Simulation summary

Compound  System  Method  Remark  Result
a-HfO<sub>2</sub> (6.7 OH/nm²)  reaction C8H11O3Si* + H* → C8H12O3Si at a full inhibitor layer of trimethoxy(phenyl)silane (bound by SiPh(OMe)3 + H* → SiC8H11O2* + CH4O; 2.5 per nm²), cell footprint 1.19 nm²  r²SCAN+rVV10  this method missed its lab check on layers' densities and losses; an unconfirmed saddle; one patch of a glass that a learned potential made  ΔE‡ 1.23 eV
clean W(110)  reaction [C6H5N]H* + Ta(NtBu)(NMe2)3 → [C6H5N]Ta(NtBu)(NMe2)2* + HNMe2 (Ta(NtBu)(NMe2)3 = (tert-butylimido)tris(dimethylamido)tantalum) at a full inhibitor layer of aniline (bound by aniline → C6H6N* + ½ H2; 2.7 per nm²), less one molecule per cell,, cell footprint 1.48 nm²  r²SCAN+rVV10  not checked against measurements; from a constrained structure, not a true saddle; its electronic state is in doubt  reaction barrier from the adsorbed state 0.78 eV
clean Cu(111)  reaction C4H3S* + H2O → thiophene + OH* at a full inhibitor layer of thiophene (bound by thiophene → C4H3S* + ½ H2; 4.7 per nm²), cell footprint 1.48 nm²  r²SCAN+rVV10  this method missed its lab check on layers' densities and losses; a higher saddle may lie on the way; includes a rearrangement of the surface; other bonds change too; the reference surface relaxed to a lower form; the surface rearranged as it relaxed  reaction barrier from the adsorbed state 0.87 eV
bare TiN(100)  reaction LaCp3 → La(C5H5)2* + C5H5* (LaCp3 = tris(cyclopentadienyl)lanthanum) at a full inhibitor layer of aniline (bound by aniline → C6H6N* + ½ H2; 4.5 per nm²), 1.78 nm² cell  rev-vdW-DF2//r²SCAN+rVV10  not checked against measurements; a surface atom is drawn up, over an unknown barrier; from a constrained structure, not a true saddle; its electronic state is in doubt  reaction barrier from the adsorbed state 8.08 eV
bare c-TaN(100) (distorted)  reaction Hf(NEtMe)4 → C12H31HfN4* + H* (by C-H scission, on the surface's metal atoms; Hf(NEtMe)4 = tetrakis(ethylmethylamido)hafnium), cell footprint 1.54 nm²  optB88-vdW//r²SCAN+rVV10  r2SCAN+rVV10 missed its lab check on barriers; a structure isn't fully relaxed; its electronic state is in doubt; the ideal slab's distortion is peculiar to this cell  reaction barrier from the adsorbed state 1.16 eV; apparent barrier (transition state vs. separated reactants) -2.27 eV
a-Al<sub>2</sub>O<sub>3</sub> (7.2 OH/nm²)  reaction [C6H6N]* + WOCl4 → Cl* + [C6H6N]WOCl3 at a full inhibitor layer of aniline (bound by aniline + OH* → C6H6N* + H2O; 4.5 per nm²), cell footprint 1.11 nm²  HSE06-D3(BJ)//r²SCAN+rVV10  not checked against measurements; from a constrained structure, not a true saddle; its electronic state is in doubt; one patch of a glass that a learned potential made; the constraint may raise the top; the slab has a lower form  reaction barrier from the adsorbed state 1.98 eV
a-InGaZnO<sub>4</sub> (6.9 OH/nm²)  reaction O-H* + Hf(NEtMe)4 → O-Hf(NEtMe)3* + HNEtMe (Hf(NEtMe)4 = tetrakis(ethylmethylamido)hafnium), cell footprint 2.33 nm²  r²SCAN+rVV10  this method missed its lab check on barriers; includes a rearrangement of the surface; one patch of a glass that a learned potential made; other bonds change too; the adsorbed molecule has a nearly broken bond; the slab has a lower form  reaction barrier from the adsorbed state 0.09 eV
wurtzite CoO(0001) with 5.7 bridging OH per nm² (a model of cobalt's native oxide), carrying the product of O-H* + Mo(NtBu)2(NMe2)2 → O-Mo(NtBu)2(NMe2)* + HNMe2  reaction Mo(NtBu)2(NMe2)* + H2 → MoH(NtBu)(NHtBu)(NMe2)*, cell footprint 1.40 nm²  optB88-vdW//r²SCAN+rVV10  not checked against measurements; the reference surface relaxed to a lower form; this method nearly closes the oxide's gap  reaction barrier from the adsorbed state 1.16 eV; apparent barrier (transition state vs. separated reactants) 1.07 eV; reaction energy before product desorption, relative to the separated reactants -0.16 eV